Calculated properties

WC predicts that MgHgZnTe3 (Cm, No. 8) has a computed minimum vertical band gap of 0.708 eV. SevenNet-l3i5 (machine-learned potential) predicts that BaWF6 (Fm-3m, No. 225) (ε = +2% along [001], all other strain components zero) has a frequency of the lowest Γ-point optical mode (negative values denote imaginary frequencies) of 31.09 cm^-1.